Computed values

substrate-free film with 2 layers of cations cut parallel to (001) from a theta-phase Al2O3 crystal (C2/m), indexed on a 11.8 × 2.9 × 5.6 Å cell, bare by PBEsol on r2SCAN+rVV10 geometries (remark: not checked against measurements) → energy of the crystal that it was cut from relative to the bulk α (corundum, R-3c) phase 94.7 meV per cation